{"formula": "tetragonal Nb1 Zr2", "sg": "P4/nmm", "case": "neutral vacancy on the zirconium sublattice (13-fold site), 24-atom cell, Nb-rich", "xc": "DFT (PBEsol)", "defect formation energy [eV]": 2.71}
{"formula": "HfTiCu", "sg": "I4mm", "xc": "PET-OMat-S (machine-learned potential)", "shear modulus (Hill average) [GPa]": 52.00, "Young's modulus (Hill average) [GPa]": 135.6, "elastic constant C11 [GPa]": 184.7, "elastic constant C12 [GPa]": 63.83, "elastic constant C13 [GPa]": 96.22, "elastic constant C33 [GPa]": 156.8}
{"formula": "Cd2Zn3SSe4", "sg": "R3m", "case": "neutral Zn vacancy (site 1 of 3), 30-atom cell, from the pure elements", "xc": "BEEF-vdW", "remark": "doubtful: it includes the strain energy of another functional's geometry", "defect formation energy [eV]": 3.02}
{"formula": "Nb5W", "sg": "Cmmm", "xc": "DFT (PBEsol)", "density of states within about 0.4 eV of the Fermi level [states/eV per atom]": 1.181}
{"formula": "cubic Co1 Hf1 Ir1 Sc1", "sg": "F4̄3m", "xc": "DFT (r2SCAN)", "lattice constant a [Å]": 6.417}
{"formula": "rhombohedral I2 Sr1", "sg": "R3̄m", "case": "two-dimensional structure, 1 layer", "xc": "HISS", "mean electron mass [electron masses]": 0.56}
{"formula": "rhombohedral In1 N1 Ti2", "sg": "R3m", "xc": "r2SCAN+SOC", "density of states within about 0.4 eV of the Fermi level [states/eV per atom]": 0.504}
{"formula": "Heusler Co2MnGa", "sg": "Fm-3m", "case": "(110) surface, 6.0 Å film", "xc": "PET-OMat-S (machine-learned potential)", "surface energy [J/m²]": 2.13}
{"formula": "monoclinic Ga1 Ge4 Ni2 Sc4", "sg": "C2/m", "xc": "hybrid DFT (HSE06)", "theoretical band gap [eV]": 0.00}
{"formula": "Zn2Ga3Al3", "sg": "Immm", "xc": "hybrid DFT (HSE06)", "remark": "doubtful", "density of states within about 0.2 eV of the Fermi level [states/eV per atom]": 0.287}
{"formula": "monoclinic Al2 Ga1 Te3", "sg": "C2/m", "case": "two-dimensional structure, 1 layer", "xc": "PBEsol+D3(BJ)", "ionization potential [eV]": 4.85}
{"formula": "tetragonal Fe1 Pt9 Rh2", "sg": "P4/mmm", "case": "zinc incorporated on the iron sublattice, 1 in 4", "xc": "DFT (PBEsol)", "density of states within about 0.4 eV of the Fermi level [states/eV per atom]": 1.299, "spin polarisation near the Fermi level [%]": -2.80, "net spin moment of the cell [μB]": 13.72, "largest spin moment on one atom [μB]": 3.269}